Simulation summary

Q: What does DFT-LDA give for 2L GaS (parallel, AbbA BccB → AbbA CaaC midpoint) (at -4% biaxial strain, sites lettered from the bottom, anions in capitals) (remark: not checked against measurements)?
A: The E_rel (reference: AbbA BccB stacking) is 10.15 meV per unit cell and the distance from the top atomic plane of the lower layer to the bottom atomic plane of the upper layer is 3.200 Å.

Q: What does rev-vdW-DF2 give for a bilayer of GaSe-type Ga2SeTe (Se-Ga-Ga-Te from the bottom) midway between AbbA BccB and AbbA CaaC stacking (sites lettered from the bottom, anions in capitals) (remark: not checked against measurements; sensitive to the choice of valence shells)?
A: The E_rel (reference: AbbA BccB stacking) is 20.59 meV per unit cell and the distance from the top atomic plane of the lower layer to the bottom atomic plane of the upper layer is 3.439 Å.

Q: What does r2SCAN+rVV10 give for a bilayer of GaSe-type Ga2SSe (S-Ga-Ga-Se from the bottom) on GaS with its upper layer shifted 1/6 of the cell's long diagonal from AbbA AbbA stacking (sites lettered from the bottom, anions in capitals, strained to a common lattice, AbbA BccB is at 1/3) (remark: not checked against measurements)?
A: The E_rel (reference: AbbA BccB stacking) is 41.97 meV per unit cell, the distance from the top atomic plane of the lower layer to the bottom atomic plane of the upper layer is 3.547 Å and the ΔV (top vacuum − bottom vacuum) is 214.1 mV.

Q: What does HSE06-D3(BJ) on r2SCAN+rVV10 geometries give for a parallel bilayer of GaSe-type InTe in AbbA AbbA stacking (sites lettered from the bottom, anions in capitals) (remark: not checked against measurements; sensitive to the layer spacing, which this method didn't relax)?
A: The E_rel (reference: AbbA BccB stacking) is 177.48 meV per unit cell.